First-principles data

monoclinic PtSn2TiSe8 (P2/m, monoclinic), neutral selenium on the tin site (Se_Sn) (site 2 of 2), 24 atoms per supercell by rVV10 => density of states within about 0.4 eV of the Fermi energy 0.272 states/eV per atom
hexagonal AlTa2ZrC2 (P63/mmc, hexagonal) by vdW-DF3-opt2 (remark: doubtful: the average over energy may be far from the value at the Fermi level itself, and can even change the other way) => density of states within about 0.4 eV of the Fermi energy 0.287 states/eV per atom